Simulation summary

Ni9Nb4Ti2 (space group Cm) was studied in DFT-PBEsol, where its formation energy from the elements equals -0.22 eV per atom. V3Ti2Si4(0 1 0) surface (space group P2_1/c) (6.4 Å slab) was studied in DFT-r2SCAN, where its nearest-neighbor distance averaged over all atoms equals 2.443 Å, its slab thickness between the outermost nuclei equals 5.281 Å and its shortest interatomic distance d_min equals 2.351 Å.